DFT results

InSn (P4/mmm, #123), uniaxial [100] strain of +2%, laterally clamped | HSE (remark: doubtful) | energy relative to the unstrained structure 3.009 meV atom⁻¹
CaAu2AgZn2 (P-3m1) | BEEF-vdW | volume 20 Å^3/atom
Ti3NbPdPt (I4/mmm, #139) | GAM (remark: doubtful: the cell and its end members may not have kept one structure) | formation energy referenced to the P4/mmm phases of Ti3NbPd2 and Ti3NbPt2 -10.51 meV atom⁻¹
BaPbTe2 (R-3m, #166) | PET-OMAD-S (machine-learned potential) (remark: without LO-TO splitting) | highest Γ-point phonon frequency 103 cm⁻¹
Ta2ZnAl (Amm2, #38) | r²SCAN (remark: without LO-TO splitting) | highest Γ-point phonon frequency 387 cm⁻¹
LaRhNiP2 (I-4m2, #119) | HSE | c33 226.7 GPa | c44 90.08 GPa | VRH Poisson's ratio 0.293 | polycrystalline longitudinal elastic wave velocity vl 5.605 km/s | S-wave velocity of the polycrystalline material 3.030 km/s | Debye temperature from elastic constants 400.5 K
TaWTi2C4 (P3m1, #156) | HSE | DOS near EF (about ±0.2 eV) 0.266 states/eV per atom
AsSCl (P3m1), on the lattice of SbSCl | PET-MAD-S 1.6+D3(BJ) (machine-learned potential) (remark: without LO-TO splitting) | highest Γ-point phonon frequency 275 cm⁻¹
CaHg2Sb2 (P-3m1, #164) | GGA-PBEsol | volume 28 Å^3/atom
B3Al3P2Sb4 (P3m1, #156) | r²SCAN | minimum optical phonon frequency ω_min at the Γ point (imaginary modes negative) -34.02 cm⁻¹
Be2CdPbSe4 (I-4, #82) | DFT-LDA | volume 23 Å^3/atom
Sr2SbAs5 (Cm, #8) | rev-vdW-DF2 (remark: doubtful: it includes the strain energy of another functional's geometry) | formation energy referenced to the C2/m phases of SrSb3 and SrAs3 5.094 meV atom⁻¹
MgCdSe2 (P-4m2, #115) | HISS | calculated minimum direct band gap 2.748 eV
HfNb2WO10 (P4mm, #99) | DFT-LDA (remark: doubtful) | orientationally averaged effective hole mass (harmonic average) 0.604 m_e
AlSiCN (P3m1, #156), biaxial ε∥ = -1.5%, (11-20) plane | r²SCAN (remark: without LO-TO splitting) | highest Γ-point phonon frequency 827 cm⁻¹
RhCu4 (I4/mmm, #139) | HSE | calculated energy gap 0.0 eV